Computed values

tetragonal Co2GaIr2Mn2Si (P-4m2); DFT-r2SCAN; shear modulus 94.6 GPa; Young's modulus 248 GPa; Poisson ratio 0.31; density 11.7 g/cm³; hydrostatic bulk modulus 222 GPa; universal anisotropy index 0.94
hexagonal B6HfSc2 (P6/mmm); DFT-r2SCAN; shear modulus 224 GPa; Young's modulus 499 GPa; Poisson ratio 0.12; density 6.17 g/cm³; hydrostatic bulk modulus 215 GPa; universal anisotropy index 0.08
triclinic S4Tl4Zr (P-1); r2SCAN+rVV10; shear modulus 16.2 GPa; Young's modulus 40.8 GPa; Poisson ratio 0.26; density 7.27 g/cm³; hydrostatic bulk modulus 28.0 GPa; universal anisotropy index 1.1
trigonal Al2CaMgPt2 (P-3m1); DFT-r2SCAN; shear modulus 38.4 GPa; Young's modulus 99.2 GPa; Poisson ratio 0.29; density 7.43 g/cm³; hydrostatic bulk modulus 69.3 GPa; universal anisotropy index 1.0
Sr3Cu4As4 (P-3m1); DFT-r2SCAN; shear modulus 31.9 GPa; Young's modulus 82.6 GPa; Poisson ratio 0.29; density 5.72 g/cm³; hydrostatic bulk modulus 65.8 GPa; universal anisotropy index 0.46
YScCo2Al (Imm2); DFT-r2SCAN; shear modulus 34.3 GPa; Young's modulus 91.8 GPa; Poisson ratio 0.34; density 5.32 g/cm³; hydrostatic bulk modulus 91.7 GPa; universal anisotropy index 0.58
La8O5N3 (R-3m); DFT-r2SCAN; shear modulus 68.4 GPa; Young's modulus 175 GPa; Poisson ratio 0.28; density 7.28 g/cm³; hydrostatic bulk modulus 132 GPa; universal anisotropy index 0.18
LuInO3 (P63cm); DFT-r2SCAN; shear modulus 65.3 GPa; Young's modulus 173 GPa; Poisson ratio 0.33; density 8.29 g/cm³; hydrostatic bulk modulus 166 GPa; universal anisotropy index 0.14 [experiment: density = 8.3 g/cm³]
Mn5O8 (C2/m); r2SCAN+U; shear modulus 60.5 GPa; Young's modulus 161 GPa; Poisson ratio 0.33; density 4.89 g/cm³; hydrostatic bulk modulus 155 GPa; universal anisotropy index 2.1 [experiment: density = 4.85 g/cm³ (monoclinic, 293 K)]
Y2Co2Al (C2/c); DFT-r2SCAN; shear modulus 33.2 GPa; Young's modulus 87.8 GPa; Poisson ratio 0.32; density 5.71 g/cm³; hydrostatic bulk modulus 81.9 GPa; universal anisotropy index 0.22
orthorhombic CaMnN4Nb2 (Cmcm); DFT-r2SCAN; shear modulus 118 GPa; Young's modulus 294 GPa; Poisson ratio 0.25; density 6.08 g/cm³; hydrostatic bulk modulus 196 GPa; universal anisotropy index 0.15
hexagonal CaGa6Y2 (P6/mmm); DFT-r2SCAN; shear modulus 55.1 GPa; Young's modulus 132 GPa; Poisson ratio 0.19; density 5.49 g/cm³; hydrostatic bulk modulus 68.8 GPa; universal anisotropy index 0.25
tetragonal CGa2Mn2Y (P4/mmm); DFT-r2SCAN; shear modulus 76.8 GPa; Young's modulus 188 GPa; Poisson ratio 0.23; density 6.44 g/cm³; hydrostatic bulk modulus 115 GPa; universal anisotropy index 0.03
hexagonal CaHg2 (P6/mmm); DFT-r2SCAN; shear modulus 20.3 GPa; Young's modulus 53.1 GPa; Poisson ratio 0.31; density 9.69 g/cm³; hydrostatic bulk modulus 41.2 GPa; universal anisotropy index 0.99
VP3O9 (Cc); r2SCAN+U; shear modulus 45.8 GPa; Young's modulus 109 GPa; Poisson ratio 0.19; density 2.95 g/cm³; hydrostatic bulk modulus 56.6 GPa; universal anisotropy index 0.25
Cu2CdSnTe2S2 (Fmm2); r2SCAN+rVV10; shear modulus 21.2 GPa; Young's modulus 56.9 GPa; Poisson ratio 0.34; density 5.61 g/cm³; hydrostatic bulk modulus 60.7 GPa; universal anisotropy index 0.90